* MnZnSn₄ (space group I4/mcm): r²SCAN states at the Fermi level 0.48 per eV per atom
* Ag4Mn3Te8 (space group R-3m): r²SCAN+rVV10 states at the Fermi level 0.52 per eV per atom
* rock-salt InAs (space group Fm3̄m): r²SCAN states at the Fermi level 0.58 per eV per atom
* CaAg₁₀Al₂ (space group Fmmm): r²SCAN states at the Fermi level 0.28 per eV per atom
* Ca₂Ag₃GaAl₄ (space group P4̄m2): r²SCAN states at the Fermi level 0.42 per eV per atom
* TmMo₆Se₈ (space group R3̄): r²SCAN states at the Fermi level 0.49 per eV per atom
* HfNiRhIn (space group F4̄3m): r²SCAN states at the Fermi level 0.44 per eV per atom
* GdCu2Zn3 (space group P6/mmm): r²SCAN states at the Fermi level 0.46 per eV per atom
* BaMgIn2Ga2 (space group P-3m1): r²SCAN states at the Fermi level 0.50 per eV per atom
* Hf₃Cu₂Al₄ (space group C2/m): r²SCAN states at the Fermi level 0.40 per eV per atom
* Ca₈Mn₃N₈ (space group C2/m): r²SCAN states at the Fermi level 0.26 per eV per atom
* Ca₃Pd₄Ga₄ (space group I4̄3m): r²SCAN states at the Fermi level 0.24 per eV per atom